DFT results

1. Li5Pt2Si [P-4m2]: DFT-r2SCAN electric field gradient (EFG) Vzz at silicon nuclei 0.58 ×10²¹ V/m², asymmetry parameter η of the Si EFG tensor 0.00
2. YRhBi [P-62m]: DFT-r2SCAN Bi 6p electron count per atom (filled states) 3.4, barycentre of the filled part of the Bi 6p band referenced to the Fermi energy -3.55 eV
3. La2Cu2SnSi [P-6m2]: DFT-r2SCAN imaginary dielectric function ε2 (interband only) at 0.5 eV 12, imaginary dielectric function ε2 (interband only) at 0.75 eV 23, imaginary dielectric function ε2 (interband only) at 1 eV 32, imaginary dielectric function ε2 (interband only) at 1.25 eV 33, imaginary dielectric function ε2 (interband only) at 1.5 eV 18, imaginary dielectric function ε2 (interband only) at 2 eV 13
4. In2CrTiF8 [P-1]: DFT-HSE06 magnitude of the largest Cr magnetic moment within atomic spheres 2.43 μB, magnitude of the largest Ti magnetic moment within atomic spheres 0.70 μB
5. SrGe(BO3)2 [R-3]: DFT-r2SCAN valence-band separation Ev1 − Ev2 0.07 eV
6. CaYIrPd [F-43m]: DFT-r2SCAN mean Ca Bader volume 12.2 Å^3, mean Y Bader volume 14.8 Å^3, mean Ir Bader volume 29.8 Å^3, mean Pd Bader volume 24.3 Å^3
7. HfRhPdZn [F-43m]: DFT-r2SCAN hafnium 5d density of states at the Fermi energy per eV per hafnium atom 0.71, rhodium 4d density of states at the Fermi energy per eV per rhodium atom 0.50, palladium 4d density of states at the Fermi energy per eV per palladium atom 0.31, zinc 3d density of states at the Fermi energy per eV per zinc atom 0.009
8. Ca2Pt4Si3Sb [P-4m2]: DFT-r2SCAN Sb 5p electron count per atom (filled states) 3.5, barycentre of the filled part of the Sb 5p band referenced to the Fermi energy -4.59 eV
9. C13H16AgClN2 [P-1]: DFT-HSE06 theoretical minimum direct energy gap 4.67 eV, theoretical E_gap with SO coupling 4.62 eV
10. Sc2Pd4CuSn [R-3m]: DFT-r2SCAN Sc 3d electron count per atom (filled states) 1.7, barycentre of the filled part of the Sc 3d band referenced to the Fermi energy -2.73 eV, Pd 4d electron count per atom (filled states) 9.3, barycentre of the filled part of the Pd 4d band referenced to the Fermi energy -3.41 eV, Cu 3d electron count per atom (filled states) 9.8, barycentre of the filled part of the Cu 3d band referenced to the Fermi energy -2.33 eV
11. Sr2Pt3AuAl4 [P-4m2]: DFT-r2SCAN absorption cross section per unit volume of a small sphere in water from 400 to 700 nm 31 μm²/μm³, absorption cross section per unit volume of a small sphere in water from 700 to 1350 nm 4.0 μm²/μm³
12. LaMg2NbN4 [Pmn21]: DFT-r2SCAN formation energy per atom -1.30 eV per atom